According to LAK on r2SCAN geometries, an In atom (bonded to 6 O; 3.92 Å from the defect) at an O vacancy (charge +2; the missing O was bonded to 3 In; nearest metals In at 1.9 Å, In at 2.3 Å, In at 2.3 Å, Ga at 3.0 Å and Ga at 3.5 Å) in amorphous InGaZnO<sub>4</sub> cooled from the melt at 3 K/ps (remark: such values missed their lab check, which had only other elements; a learned potential made the glass; the sign means little, as η is near 1) has a quadrupole coupling C_Q of ¹¹⁵In of -198 MHz.